{"formula": "K3Ta4N8", "sg": "No. 81", "xc": "r²SCAN", "density [g/cm³]": 5.27, "energy above competing phases [meV/atom]": 158, "cohesive energy [eV/atom]": 5.81, "states at Fermi level [per eV per atom]": 0.38}
{"formula": "Re4CN", "sg": "No. 187", "xc": "r²SCAN", "shear modulus [GPa]": 243, "Young's modulus [GPa]": 612}
{"formula": "NiSn2", "sg": "No. 64", "xc": "r²SCAN", "density [g/cm³]": 8.42, "energy above competing phases [meV/atom]": 48, "cohesive energy [eV/atom]": 3.82, "states at Fermi level [per eV per atom]": 0.39}
{"formula": "In3Te2", "sg": "No. 166", "xc": "r2SCAN+rVV10", "bulk modulus [GPa]": 37}
{"formula": "La5Si4", "sg": "No. 191", "case": "compare: mixture", "xc": "RPBE against the same mixture relaxed again", "energy in RPBE above the mixture of its competing phases [meV per atom]": 11}
{"formula": "Y6NiGa3Ge2", "sg": "No. 11", "xc": "r²SCAN", "shear modulus [GPa]": 49, "Young's modulus [GPa]": 121}
{"formula": "Sr2BeSb2", "sg": "Ibam", "case": "(010) surface", "xc": "r2SCAN+rVV10", "surface energy [J/m²]": 0.6}
{"formula": "Mg4InAsTe4", "sg": "No. 36", "case": "carriers: holes", "xc": "HSE06 with spin-orbit coupling where it matters, at 300 K", "density-of-states mass of the holes in HSE06 [mₑ]": 1.40}
{"formula": "LiInHfZrS6", "sg": "No. 15", "xc": "r2SCAN+rVV10", "computed band gap [eV]": 1.4}
{"formula": "Hf2Ti5Al13(115) surface", "sg": "No. 123", "xc": "r²SCAN", "work function [eV]": 4.4}
{"formula": "Mg3CrGa12As16", "sg": "No. 217", "xc": "r2SCAN+rVV10", "density [g/cm³]": 4.84, "energy above competing phases [meV/atom]": 133, "cohesive energy [eV/atom]": 3.30, "states at Fermi level [per eV per atom]": 0.24}
{"formula": "CaGa2N2", "sg": "No. 166", "xc": "r²SCAN", "volume [Å³ per atom]": 13}
{"formula": "YbBe2N2", "sg": "I4/mcm", "xc": "r²SCAN", "bulk modulus [GPa]": 130}
{"formula": "ScTi3C3N(001) surface", "sg": "No. 129", "xc": "RPBE", "adsorption energy of H by RPBE [eV]": -0.26}
{"formula": "Y2Sc2HfN5", "sg": "No. 166", "xc": "r²SCAN", "net moment [μB per atom]": 0.0}
{"formula": "In2TiO5", "sg": "No. 62", "xc": "r²SCAN", "shear modulus [GPa]": 81, "Young's modulus [GPa]": 213}
{"formula": "Lu6Y4Te15", "sg": "C2/m", "xc": "r2SCAN+D4", "computed least direct gap [eV]": 1.49}
{"formula": "InAlO3", "sg": "No. 12", "xc": "GGA-PBEsol", "net moment [μB per atom]": 0.0}
{"formula": "Mg2CdTe3", "sg": "No. 9", "xc": "HSE06", "computed least direct gap [eV]": 2.71}
{"formula": "GdCr7N16(20-21) surface", "sg": "No. 187", "xc": "r²SCAN", "surface energy [J/m²]": 0.9}
{"formula": "Li3ScAl2C3", "sg": "No. 44", "xc": "r²SCAN", "density [g/cm³]": 2.69, "energy above competing phases [meV/atom]": 130, "cohesive energy [eV/atom]": 4.51}
{"formula": "Sr2La3In2TaO12", "sg": "No. 2", "xc": "r²SCAN", "volume [Å³ per atom]": 15}
{"formula": "BaCoGaGe2(110) surface", "sg": "No. 107", "xc": "r²SCAN", "work function [eV]": 3.5}
{"formula": "Li17In21O40", "sg": "No. 8", "case": "missing oxygen atom", "xc": "the study of a defect (r2SCAN, against HSE06's band edges)", "mid-gap formation energy of an O vacancy at the oxygen-poor limit [eV]": -0.70}